First-principles data

wurtzite GaN [P63mc], Ca on Ga's site next to interstitial F, charge -1, spin 1/2, about C1 symmetry, nucleus: F with 3 Ga at 2.00 to 2.19 Å, 1 Ca at 2.19 Å and 1 N at 2.25 Å, part of the defect, 2.25 Å from the atom with the most spin / r2SCAN on HSE06 geometries (remark: in a test radical the isotropic part was over 25% off the all-electron value) / a_iso(¹⁹F): 79.9 MHz / ¹⁹F axial hyperfine parameter (A∥ − a_iso)/2: 83.0 MHz
anatase TiO2 [I41/amd], F on O's site next to Y on Ti's site, charge +1, spin 1/2, about C2v symmetry, nucleus: F with 2 Ti at 2.16 to 2.18 Å and 1 Y at 2.22 Å, part of the defect, 4.55 Å from the atom with the most spin / PBEsol on HSE06 geometries (remark: a lower, rearranged state exists; in a test radical the isotropic part was over 25% off the all-electron value) / a_iso(¹⁹F): -3.89 MHz / ¹⁹F axial hyperfine parameter (A∥ − a_iso)/2: -0.16 MHz